Calculated properties

Mg3Al (space group Fm-3m, cubic); PBEsol; density 2.02 g/cm³; states at Fermi level 0.39 per eV per atom
CeMn2Ge2 (space group I4/mmm, tetragonal); r2SCAN; density 6.90 g/cm³; energy above competing phases -137 meV/atom; cohesive energy 4.24 eV/atom; states at Fermi level 0.43 per eV per atom